Computed values

Se for Si in plane 3 (site 2, with 1 Ge and 3 Si as neighbours) at a contact of amorphous Ti0.33(Si,Ge)0.67 on Si0.5Ge0.5, sample 4 / r2SCAN (our DFT code, on VASP's structure) / segregation energy from the bulk: -0.85 eV / shift of the electron barrier: -0.170 eV